DFT results

At the HSE06 level, Ge substituting for Al in CuZn2AlS4 (space group I-42m) (1 in 5) (remark: doubtful) shows a calculated widest band gap in the vicinity of the Fermi level of 1.163 eV.
At the PBEsol level, a neutral copper interstitial defect in rhombohedral PbSe2Sr (space group R-3m, no. 166) (28-atom cell, chemical potentials of the pure elements) shows a formation energy of 1.92 eV.
According to PET-MAD-S 1.6 (machine-learned potential), an orthorhombic ClO3PbV(001) slab (space group Pnma, no. 62) (7.1 Å thick film) has a surface energy γ of 0.25 J m⁻².
According to r²SCAN, a neutral platinum antisite on the yttrium site in tetragonal PtRhSi2Y (space group P4/nmm, no. 129) (40-atom host supercell) has an average outward breathing displacement of the defect's nearest neighbours of -0.029 angstrom and a largest atomic shift in the host crystal of 0.160 angstrom.
According to TASK, an orthorhombic ordered Mg0.5Hg0.5S(010) slab (space group Pmc2_1, no. 26) (7.0 Å thick film) has a CBM depth below vacuum of 3.84 eV.
According to PET-OMat-S (machine-learned potential), monoclinic Al2As2Ga3N3 (space group Cm, no. 8) has a volume of 15.3 Å³/atom.
At the sX-LDA level, substitutional cobalt on the copper site in orthorhombic Cu2O3Sr (space group Cmmm, no. 65) (with 25% cobalt) shows a total spin magnetic moment of the cell of 2 Bohr magnetons and a largest on-site spin moment of 2.786 Bohr magnetons.
At the r²SCAN level, a tetragonal Ba2S6Th(100) slab (space group P4_2/nmc, no. 137) (8.2 Å thick film) shows a CBM depth below vacuum of 3.46 eV.
According to TASK, substitutional hafnium on the calcium site in tetragonal CaInNY2 (space group P4/mmm, no. 123) (with 16.7% hafnium) has an average DOS within approximately ±0.4 eV of the Fermi level of 0.242 states/eV per atom.
At the HISS level, an orthorhombic Rh3W(100) slab (space group Pmmn, no. 59) (10.8 Å thick film) shows an E_vac − EF of 5.12 eV.
According to BEEF-vdW, Ni substituting for Rh (site 2 of 2) in NbRh (space group Pmma) (1 in 12) (remark: doubtful: it includes the strain energy of another functional's geometry) has an energy of substitution of 0.58 eV.
At the PBEsol level, a (110) surface slab of Au2InTh (~12 Å thick) shows an average DOS within approximately ±0.2 eV of the Fermi level of 0.584 states/eV per atom.
According to r2SCAN+SOC, a neutral tellurium monovacancy (site 1 of 3) in monoclinic ordered InTe0.375Se0.25S0.375 (space group Cm, no. 8) (48-atom host supercell) has an average DOS within approximately ±0.4 eV of the Fermi level of 0.292 states/eV per atom.
At the HSE06 level, Pb4SSe2Te (space group R3m) shows a calculated widest band gap in the vicinity of the Fermi level of 0.898 eV and a calculated electronic gap between occupied and empty levels of 0.898 eV.
According to BLYP, orthorhombic Al4NbRuTi2 (space group Pmmm, no. 47) has an average DOS within approximately ±0.4 eV of the Fermi level of 0.657 states/eV per atom.
According to LDA (VWN), Ru substituting for Co (site 4 of 7) in Co7Ni2Cu (space group P3m1) (14.3% Ru) has an average DOS within approximately ±0.4 eV of the Fermi level of 1.136 states/eV per atom, an electron spin polarization in an energy window around EF of -41.17 %, a total spin magnetic moment of the cell of 10.29 Bohr magnetons and a largest on-site spin moment of 1.664 Bohr magnetons.
According to HSE12s, monoclinic Mo4TaTi2W2 (space group C2/m, no. 12) has an average DOS within approximately ±0.2 eV of the Fermi level of 0.662 states/eV per atom.
According to PBEsol, a neutral palladium monovacancy in orthorhombic CuGaO4Pd (space group Imma, no. 74) (28-atom host supercell) has a calculated electronic gap between occupied and empty levels of 0.000 eV.
At the HSE06 level, an orthorhombic AlAu4(010) slab (space group Cmmm, no. 65) (9.7 Å thick film) (remark: doubtful) shows an E_vac − EF of 4.91 eV.
According to mBEEF, substitutional manganese on the iron site in clinopyroxene FeLiO6Si2 (space group C2/c, no. 15) (substituted fraction x = 1/4) (remark: not the ground state; doubtful: it includes the strain energy of another functional's geometry) has an energy of substitution of -0.99 eV.
At the WC level, a neutral beryllium monovacancy in tetragonal BeCu2I4 (space group I-42m, no. 121) (35-atom host supercell) (remark: doubtful) shows a total spin magnetic moment of the cell of 0.500 Bohr magnetons and a largest on-site spin moment of 0.029 Bohr magnetons.
According to r²SCAN, a neutral copper monovacancy (next to 7 Au, 4 Cu and 1 Pt) in orthorhombic Au5Cu6Pt (space group Immm, no. 71) (36-atom host supercell) has an average outward breathing displacement of the defect's nearest neighbours of -0.024 angstrom and a largest atomic shift in the host crystal of 0.066 angstrom.
According to PET-OMat-S (machine-learned potential), substitutional chlorine on the sulfur site (site 4 of 4) in triclinic S4Se2SnW2 (space group P1, no. 1) (substituted fraction x = 1/16) (remark: doubtful: it includes the strain energy of another functional's geometry) has an energy of substitution of -0.69 eV.
According to WC, a cubic Ag2BPd6(111) slab (space group Fm-3m, no. 225) (18.5 Å thick film) (remark: doubtful) has an average DOS within approximately ±0.2 eV of the Fermi level of 0.521 states/eV per atom.
According to HSE06, Li2TaNbO6 (space group P4mm) has a calculated widest band gap in the vicinity of the Fermi level of 3.600 eV and a calculated electronic gap between occupied and empty levels of 3.600 eV.
According to LDA, Ti17MoSi6C6 (space group Amm2) has an average DOS within approximately ±0.4 eV of the Fermi level of 0.599 states/eV per atom.
At the PBEsol level, a neutral zinc monovacancy (site 4 of 4) in trigonal ordered Sr0.25Ca0.75Zn2 (space group P3m1, no. 156) (36-atom host supercell) shows an average DOS within approximately ±0.4 eV of the Fermi level of 0.490 states/eV per atom.
According to HSE06, a neutral tantalum monovacancy in tetragonal CoRhTaZn (space group I-4m2, no. 119) (32-atom host supercell) has an average DOS within approximately ±0.4 eV of the Fermi level of 0.380 states/eV per atom.
According to optPBE-vdW, orthorhombic IrY3 (space group Pnma, no. 62) (remark: doubtful: it includes the strain energy of another functional's geometry) has a heat of formation of -0.62 eV/atom.
At the r²SCAN level, tetragonal CdK2SiTe4 (space group I-42m, no. 121) shows an average electron effective mass of 0.37 m_0.
At the SevenNet-0 (machine-learned potential) level, hexagonal Ga6LaPt4 (space group P-6m2, no. 187) shows a C44 of 24.32 GPa, a Hill-averaged Poisson ratio of 0.426, an isotropic aggregate VP of 3.556 km s⁻¹, a vt (polycrystal) of 1.280 km s⁻¹ and a Debye temperature from elastic wave velocities of 165.7 K.
At the M06-SX level, orthorhombic In2N4SnZn (space group Pmm2, no. 25) shows a calculated band gap of 0.52 eV.